Calculated properties

Crystal  Symmetry  Case  Method  Result
CaPt5  P6/mmm  (10-11) surface, ending in Pt over CaPt2  r2SCAN  work function 4.66 eV
Rb2Mo3O9(SeO3)  P63  (0001) surface, ending in Rb over 3 O, from the bulk band edges  HSE06  electron affinity 3.33 eV
C₃₀H₂₈Co₂N₆O₁₀(100) surface  P1̄  outermost layer H (out of CH₂), subsurface HO (out of C₂H₃O), O, H (out of CoHO), CoO (out of CoHO), CH, H, CHNO, CN, CH, C₂H₂ (out of C₂H₃O), C, C, CHNO, CH₂, CH (out of CH₂) and 2 C, from the bulk band edges  r²SCAN+rVV10  ionization potential 4.71 eV
matlockite-type CaClF(103) surface  -  outermost layer CaCl, subsurface F, from the bulk band edges  HSE06  ionization potential 8.01 eV